| Formula | Symmetry | Case | Theory | Remark | Result |
|---|---|---|---|---|---|
| polar orthorhombic (Pca21) Hf0.5Zr0.5O2 with Y on 6.25% of the cation sites and compensating vacancies on 1.56% of the O sites | - | clamped to the polar phase's (111) plane at -2% biaxial strain, in its own lowest orientation, one quasi-random Hf15Zr15Y2O63 cell | HSE06 on r2SCAN+rVV10 geometries | not checked against measurements | energy relative to the polar orthorhombic Pca2_1 film -0.7 meV per formula unit |
| bare CoSi2(111), ending in a Si-Co-Si trilayer | - | surface Co atom (bonded to 7 Si, and to Zr of the adsorbate; 0.4 Å below the adsorbate-free surface's top heavy atom) beside intact adsorbed ZrCl4, coverage 0.91 per nm² | r2SCAN on r2SCAN+rVV10 geometries | at best metastable, as a reacted form is lower | ground-state QTAIM charge of Co -1.18 e; Bader charge on Co in the core-hole state, including the charge of the hole -0.90 e |
| gas-phase dissociative electron attachment e⁻ + InMe(CF3) → In(CF3)⁻ + CH3 | - | - | PBE0-D3(BJ)//ωB97X-D3(BJ) | not checked against measurements | thermochemical threshold at 0 K 0.18 eV |
| amorphous In-Ga-Zn oxide (In:Ga:Zn = 5:1:6) | - | O atom (bonded to 2 In and 1 Zn; 3.10 Å from the defect) at an O vacancy holding one H (charge +1; as H on metal; the missing O was bonded to 1 In, 1 Ga and 2 Zn; nearest metals Ga at 1.8 Å, Zn at 2.0 Å, In at 2.1 Å, Zn at 2.7 Å and Zn at 3.0 Å) | r2SCAN meta-GGA | not checked against measurements; a learned potential made the glass; without the cell's charged background, about 0.2 eV higher per unit of positive charge; with the core hole its sign may differ | initial-state O 1s core-level shift (CLS) from the mean O binding energy in the defect-free film -0.55 eV; O 1s binding energy shift in the initial-state approximation, relative to the same atom without the defect 0.12 eV |
| single Sn atom on free-standing graphene with a divacancy, 4 rim atoms replaced by N and O in turn | - | - | RPBE on r2SCAN+rVV10 geometries | the same calculation in r2SCAN+rVV10 missed its lab check | E_ads at the most favorable site, referenced to the isolated atom, positive for binding 1.60 eV; energy of the transition state for crossing the sheet, with the free atom as zero 0.52 eV; energy relative to an adatom on the pristine sheet at its deepest site -1.62 eV; energy relative to an adatom on the pristine sheet at the transition state for passing through 0.50 eV |
| wurtzite GaN alloyed with Zn and Zr at 8.33% and 8.33% of the cation sites, respectively | - | (0001) film at -2% biaxial strain, one quasi-random Ga40Zn4Zr4N48 cell, single domain | r2SCAN meta-GGA | not checked against measurements | piezoelectric stress coefficient e33 0.78 C/m²; piezoelectric stress coefficient e31 -0.65 C/m²; piezoelectric stress coefficient e15 -0.40 C/m²; effective thin-film piezoelectric coefficient e31,f -0.89 C/m² |
| aqueous [Hg(C2O4)(H2O)3] | - | distorted square pyramidal, singlet, ligand bound by 2 carboxyl O; ligand, in any protonation state: oxalate | ωB97M-V/SMD//B3LYP-D4 with no outer waters | - | net atomic charge of mercury from intrinsic atomic orbitals 1.51 e; intrinsic atomic orbital charge on the oxalate ligand -1.74 e; mean net charge per inner-sphere water molecule in the intrinsic atomic orbital basis 0.08 e; max q_IAO(H) 0.438 e |
| Ir | Fm-3m | in shear on (111) along [1-10], other stresses relaxed | r2SCAN meta-GGA | past the first instability in r2SCAN | volumetric strain at a shear strain of 12.2% 0.9 %; volumetric strain at a shear strain of 14% 1.1 %; volumetric strain at a shear strain of 15.8% 1.4 %; volumetric strain at a shear strain of 17.5% 1.7 % |
| the reaction Mo(CO)3* → Mo(CO)2* + CO* on Si-terminated tetragonal MoSi2(112) | - | - | r2SCAN+rVV10//rev-vdW-DF2 | the same calculation in rev-vdW-DF2 missed its lab check | forward activation barrier from the adsorbed reactant 0.80 eV |
| polar orthorhombic Hf0.5Zr0.5O2 (space group 29) with cation-site Zn at 3.12% and compensating O vacancies on 1.56% of the O sublattice | - | stress-free, one quasi-random Zr16Hf15ZnO63 cell | HSE06 hybrid DFT | not checked against measurements | calculated energy band gap (counting any defect levels) 5.20 eV |
| surface of dried amorphous SiO2, with exposed Si atoms under strain and 1.4 free OH per square nanometre | - | Si atom (bonded to 3 O and C, and to O of the surface) of intact adsorbed Si(nPr)(OMe)3, coverage 0.69 per nm² | r2SCAN on r2SCAN+rVV10 geometries | one small patch, and a learned potential made the glass; the surface is metastable, as it has a lower form | ground-state QTAIM charge of Si 3.08 e; Bader charge on Si in the core-hole state, including the charge of the hole 2.84 e; Bader electron gain ΔN of the adsorbate in response to core ionization (overestimates the transferred charge) 0.23 |
| reaction [Sc(OH)2(H2O)4]⁺ (octahedral, singlet) → [Sc(OH)2(H2O)3]⁺ (trigonal bipyramidal, singlet) in water | - | balanced by liquid water | r2SCAN-D4/SMD//B3LYP-D4 with no outer waters | not checked against measurements; a structure keeps a stray imaginary mode | standard Gibbs free energy change at 25 °C 13.8 kJ mol⁻¹ |